Formula, Symmetry, System, Functional, Remark, Result
wurtzite GaN, P63mc, "O on N's site next to interstitial H, charge 0", DFT-r2SCAN, such values missed their lab check, "N 1s BE(defective) − BE(pristine), initial state only, 2-atom mean for the lower-valued of 2 kinds of site at 2.7 Å from the defect centre -0.26 eV; nitrogen 1s initial-state chemical shift in binding energy, referenced to the perfect lattice and averaged over the 2 atoms in the higher-valued of 2 distinct sets lying 2.7 Å from the centre of the defect -0.15 eV; initial-state N 1s core-level binding energy shift relative to the pristine crystal for an atom 3.3 Å from the defect center 0.17 eV; initial-state N 1s core-level binding energy shift relative to the pristine crystal for an atom 3.6 Å from the defect center -0.05 eV; initial-state N 1s core-level binding energy shift relative to the pristine crystal for an atom 4.1 Å from the defect center 0.07 eV"
β-Si3N4, P63/m, "interstitial Pt, charge 0", DFT-r2SCAN, such values missed their lab check, "initial-state E_B(defective) − E_B(pristine) for N 1s, averaged over 3 atoms 2.4 Å from the defect center 0.76 eV; initial-state E_B(defective) − E_B(pristine) for N 1s, averaged over 6 atoms 2.9 Å from the defect center 0.04 eV"